DFT results

[LAK on r2SCAN geometries] P-4m2 Si3Ge with 7.5×10²⁰ Be atoms/cm³ occupying 6.25% of the Ge positions, ordered alloy, periodic array of neutral dopants, at the undoped r2SCAN lattice, no spin-orbit coupling (remark: not checked against measurements): rms hole–defect scattering matrix element of the dopant multiplied by supercell volume Ω, for q = 0.57 Å⁻¹ at 0.32 eV from the valence band maximum = 120 eV Å³
[TASK on r2SCAN+rVV10 geometries] γ-InSe (R3m) with Cd on 3.12% of the In sites (5.3×10²⁰ cm⁻³), bulk layered crystal, periodic array of neutral dopants, site beside 3 Se and 1 In (in its layer's lower half, along z), at the undoped r2SCAN+rVV10 lattice, site symmetry 3m, no spin-orbit coupling (remark: not checked against measurements; another form is close in energy, and other methods may prefer it): rms hole–defect scattering matrix element of the dopant multiplied by supercell volume Ω, for q = 0.52 Å⁻¹ at 0.36 eV from the valence band maximum = 130 eV Å³
[LAK on r2SCAN geometries] F-43m InSb host with carbon incorporated at 6.25% of the antimony lattice positions (9.0×10²⁰ cm⁻³), periodic array of neutral dopants, at the undoped r2SCAN+rVV10 lattice, no spin-orbit coupling (remark: not checked against measurements; the doped cell's gap is inverted): rms hole–defect scattering matrix element of the dopant multiplied by supercell volume Ω, for q = 0.68 Å⁻¹ at 0.27 eV from the valence band maximum = 91 eV Å³
[r²SCAN] BP (F-43m) with Be on 6.25% of the B sites (2.7×10²¹ cm⁻³), periodic array of neutral dopants, at the undoped r2SCAN lattice, no spin-orbit coupling (remark: not checked against measurements): rms hole–defect scattering matrix element of the dopant multiplied by supercell volume Ω, for q = 0.98 Å⁻¹ at 0.48 eV from the valence band maximum = 80 eV Å³
[TASK on r2SCAN geometries] F-43m AlAs host with carbon incorporated at 3.12% of the arsenic lattice positions (6.8×10²⁰ cm⁻³), periodic array of neutral dopants, at the undoped r2SCAN lattice, no spin-orbit coupling (remark: not checked against measurements): rms hole–defect scattering matrix element of the dopant multiplied by supercell volume Ω, for q = 0.55 Å⁻¹ at 0.17 eV from the valence band maximum = 56 eV Å³
[HSE06 on r2SCAN geometries] N-doped ZnTe (F-43m, 6.25% of Te sites substituted, 1.1×10²¹ cm⁻³), periodic array of neutral dopants, at the undoped r2SCAN+rVV10 lattice, no spin-orbit coupling (remark: not checked against measurements): rms hole–defect scattering matrix element of the dopant multiplied by supercell volume Ω, for q = 0.73 Å⁻¹ at 0.23 eV from the valence band maximum = 90 eV Å³
[TASK on r2SCAN geometries] F-43m ZnTe host with lithium incorporated at 1.56% of the zinc lattice positions (2.8×10²⁰ cm⁻³), periodic array of neutral dopants, at the undoped r2SCAN+rVV10 lattice, no spin-orbit coupling (remark: not checked against measurements): rms hole–defect scattering matrix element of the dopant multiplied by supercell volume Ω, for q = 0.45 Å⁻¹ at 0.14 eV from the valence band maximum = 19 eV Å³
[HSE06 on r2SCAN geometries] Cu-doped ZnSe (F-43m, 6.25% of Zn sites substituted, 1.4×10²¹ cm⁻³), periodic array of neutral dopants, at the undoped r2SCAN lattice, no spin-orbit coupling (remark: not checked against measurements): rms hole–defect scattering matrix element of the dopant multiplied by supercell volume Ω, for q = 0.78 Å⁻¹ at 0.21 eV from the valence band maximum = 130 eV Å³
[TASK on r2SCAN geometries] F-43m AlSb host with beryllium incorporated at 1.56% of the aluminum lattice positions (2.7×10²⁰ cm⁻³), periodic array of neutral dopants, at the undoped r2SCAN+rVV10 lattice, no spin-orbit coupling (remark: not checked against measurements): rms hole–defect scattering matrix element of the dopant multiplied by supercell volume Ω, for q = 0.44 Å⁻¹ at 0.16 eV from the valence band maximum = 38 eV Å³
[LAK on r2SCAN geometries] F-43m GaSb host with beryllium incorporated at 1.56% of the gallium lattice positions (2.7×10²⁰ cm⁻³), periodic array of neutral dopants, at the undoped r2SCAN+rVV10 lattice, no spin-orbit coupling (remark: not checked against measurements): rms hole–defect scattering matrix element of the dopant multiplied by supercell volume Ω, for q = 0.45 Å⁻¹ at 0.22 eV from the valence band maximum = 26 eV Å³
[r²SCAN] Be-doped BAs (F-43m, 6.25% of B sites substituted, 2.3×10²¹ cm⁻³), periodic array of neutral dopants, at the undoped r2SCAN lattice, no spin-orbit coupling (remark: not checked against measurements): rms hole–defect scattering matrix element of the dopant multiplied by supercell volume Ω, for q = 0.93 Å⁻¹ at 0.52 eV from the valence band maximum = 75 eV Å³
[HSE06 on r2SCAN geometries] Si-doped GaP (F-43m, 6.25% of P sites substituted, 1.5×10²¹ cm⁻³), periodic array of neutral dopants, at the undoped r2SCAN lattice, no spin-orbit coupling (remark: not checked against measurements): rms hole–defect scattering matrix element of the dopant multiplied by supercell volume Ω, for q = 0.81 Å⁻¹ at 0.29 eV from the valence band maximum = 130 eV Å³
[r²SCAN] F-43m InSb host with zinc incorporated at 3.12% of the indium lattice positions (4.5×10²⁰ cm⁻³), periodic array of neutral dopants, at the undoped r2SCAN+rVV10 lattice, no spin-orbit coupling (remark: not checked against measurements): rms hole–defect scattering matrix element of the dopant multiplied by supercell volume Ω, for q = 0.48 Å⁻¹ at 0.25 eV from the valence band maximum = 30 eV Å³
[TASK on r2SCAN+rVV10 geometries] V-doped 2H-MoS2 (P63/mmc) with 3.12% of Mo sites substituted (5.8×10²⁰ cm⁻³), bulk layered crystal, periodic array of neutral dopants, at the undoped r2SCAN+rVV10 lattice, no spin-orbit coupling (remark: not checked against measurements): rms hole–defect scattering matrix element of the dopant multiplied by supercell volume Ω, for q = 0.57 Å⁻¹ at 0.48 eV from the valence band maximum = 96 eV Å³
[LAK on r2SCAN geometries] P-4m2 GaAlAs2 with 6.8×10²⁰ Mg atoms/cm³ occupying 6.25% of the Ga positions, ordered alloy, periodic array of neutral dopants, at the undoped r2SCAN lattice, no spin-orbit coupling (remark: not checked against measurements): rms hole–defect scattering matrix element of the dopant multiplied by supercell volume Ω, for q = 0.55 Å⁻¹ at 0.21 eV from the valence band maximum = 10 eV Å³